First-principles data

r²SCAN gives B segregated interstitially to the Σ9 (114)[1-10] STGB in bcc W (uniaxial tensile strain along the GB normal at 0 K with fixed transverse dimensions, one boron atom per 0.21 nm² of GB, bicrystal of 34 sites, 4.5 Å wide at its narrowest, 13 Å between GBs) (remark: not checked against measurements) a change in the ideal tensile strength from the clean boundary's of 33.7 %.

GGA-PBEsol gives Ga substituting for Al at the Σ5 (210)[001] symmetric tilt grain boundary in fcc Al (one Ga atom per 0.18 nm² of boundary, pulled along its normal at 0 K with the lateral lattice held, 32-site bicrystal 4.0 Å across at its narrowest with boundaries 15 Å apart) (remark: not checked against measurements) a change in the ideal tensile strength from the clean boundary's of -19.3 %.

RPBE gives N solute occupying an interstice in the Σ3 (111)/[1-10] symmetric tilt GB of bcc Mo (uniaxial tensile strain along the GB normal at 0 K with fixed transverse dimensions, one nitrogen atom per 0.17 nm² of GB, bicrystal of 30 sites, 4.5 Å wide at its narrowest, 14 Å between GBs) (remark: not checked against measurements) a change in the ideal tensile strength from the clean boundary's of -10.4 %.

RPBE gives interstitial O at the Σ5 (210)[001] symmetric tilt grain boundary in fcc Cu (uniaxial tensile strain along the GB normal at 0 K with fixed transverse dimensions, one oxygen atom per 0.14 nm² of GB, bicrystal of 30 sites, 3.6 Å wide at its narrowest, 12 Å between GBs) (remark: not checked against measurements; the boundary with O gave way in part first, so it may depend much on the loading steps) a change in the ideal tensile strength from the clean boundary's of -51.1 %.